Calculated properties

With GFN1-xTB (tight binding), we obtain for ordered Sn$_{0.375}$Si$_{0.625}$ in #215 a Hill shear modulus of 26.06 GPa, a Hill Young's modulus E$_{H}$ of 69.86 GPa, an elastic constant C$_{11}$ of 100.6 GPa, an elastic constant C$_{12}$ of 59.12 GPa, an elastic constant C$_{44}$ of 30.37 GPa and a ν (Hill average) of 0.340.
Calculations on ordered Mg$_{0.75}$Cd$_{0.25}$O in #8 with MACE-MPA-0 (machine-learned potential) yield a Hill shear modulus of 38.91 GPa, a Hill Young's modulus E$_{H}$ of 104.2 GPa, a ν (Hill average) of 0.340, an isotropic aggregate V$_{P}$ of 6.232 km s⁻¹, an isotropic aggregate V$_{S}$ of 3.070 km s⁻¹ and a Debye temperature from elastic constants of 441.8 K.
With PET-OMat-S (machine-learned potential), we obtain for CrFeNi2P2 in P-62m a Hill shear modulus of 76.05 GPa, a Hill Young's modulus E$_{H}$ of 199.8 GPa, an elastic constant C$_{11}$ of 273.3 GPa, an elastic constant C$_{12}$ of 110.2 GPa, an elastic constant C$_{13}$ of 150.1 GPa and an elastic constant C$_{33}$ of 240.8 GPa.
With SevenNet-l3i5 (machine-learned potential), we obtain for Cr3NiPb4 in P-3m1 a Hill shear modulus of 16.71 GPa, a Hill Young's modulus E$_{H}$ of 45.67 GPa, an elastic constant C$_{11}$ of 63.20 GPa, an elastic constant C$_{12}$ of 47.90 GPa, an elastic constant C$_{13}$ of 53.81 GPa and an elastic constant C$_{33}$ of 88.97 GPa.
Calculations on LaCdGe in P-6m2 with PET-OMat-S (machine-learned potential) yield a Hill shear modulus of 36.70 GPa, a Hill Young's modulus E$_{H}$ of 90.53 GPa, an elastic constant C$_{11}$ of 117.6 GPa, an elastic constant C$_{12}$ of 48.96 GPa, an elastic constant C$_{13}$ of 28.60 GPa and an elastic constant C$_{33}$ of 78.50 GPa.
With SevenNet-l3i5 (machine-learned potential), we obtain for HfWN$_{2}$ in #164 a Hill shear modulus of 98.05 GPa, a Hill Young's modulus E$_{H}$ of 267.2 GPa, an elastic constant C$_{11}$ of 443.1 GPa, an elastic constant C$_{12}$ of 257.8 GPa, an elastic constant C$_{13}$ of 226.8 GPa and an elastic constant C$_{33}$ of 633.3 GPa.
Calculations on ordered PbGe$_{0.5}$Sn$_{0.5}$ in #156 with PET-OMat-S (machine-learned potential) yield a Hill shear modulus of 7.38 GPa, a Hill Young's modulus E$_{H}$ of 20.49 GPa, an elastic constant C$_{11}$ of 34.95 GPa, an elastic constant C$_{12}$ of 20.28 GPa, an elastic constant C$_{13}$ of 31.45 GPa and an elastic constant C$_{33}$ of 64.81 GPa.
Calculations on BaSrCdAs$_{2}$ in #156 with PBEsol yield a Hill shear modulus of 18.83 GPa, a Hill Young's modulus E$_{H}$ of 49.14 GPa, an elastic constant C$_{11}$ of 72.11 GPa, an elastic constant C$_{12}$ of 35.62 GPa, an elastic constant C$_{13}$ of 29.21 GPa and an elastic constant C$_{33}$ of 52.10 GPa.